Calculated properties

At the HSE06 level, Sn at a substitutional site next to the C interstitial in diamond cubic Si (Fd-3m) (charge -1, spin 1/2, about Cs symmetry, nucleus: Si with 1 C at 1.79 Å, 2 Si at 2.31 Å and 1 Sn at 2.62 Å, 2.67 Å from the atom with the most spin) (remark: probably depends on the cell's size; the isotropic part lacks core polarization) shows an isotropic part of the ²⁹Si hyperfine tensor of -50.6 MHz and an anisotropic part b of the silicon-29 hyperfine interaction (where A∥ = a + 2b) of -1.62 MHz. At the DD-PBE0 on HSE06 geometries level, a N substitutional on C next to a Si vacancy in 4H-SiC (P63mc) (4H polytype, charge -2, spin 1/2, on the hexagonal site of C and the quasi-cubic site of Si, about C1 symmetry, nucleus: Si with 4 C at 1.83 to 1.90 Å, 1.83 Å from the atom with the most spin, the higher in isotropic coupling's size of 2 such) (remark: the isotropic part lacks core polarization) shows an isotropic part of the ²⁹Si hyperfine tensor of 29.2 MHz and an anisotropic part b of the silicon-29 hyperfine interaction (where A∥ = a + 2b) of 0.51 MHz.